Computed values

Compound; Case; Theory; Remark; Quadrupole coupling C_Q of ⁷¹Ga [MHz]
amorphous In-Ga-O with In:Ga = 1:5; "Ga atom (bonded to 4 O; 3.66 Å from the defect) at an O vacancy (charge +2; the missing O was bonded to 3 Ga; nearest metals Ga at 1.6 Å, Ga at 2.4 Å, Ga at 3.1 Å, In at 3.3 Å and Ga at 3.6 Å)"; LAK on r2SCAN geometries; "such values missed their lab check; a learned potential made the glass; includes a lasting rearrangement of the glass; the sign means little, as η is near 1"; -13.8
amorphous Ga-Zn-O with Ga:Zn = 5:1; Ga atom (bonded to 4 O at 1.82 to 1.86 Å), quenched, defect-free, sample ID 8; LAK on r2SCAN geometries; "such values missed their lab check; a learned potential made the glass; the sign means little, as η is near 1"; -15.4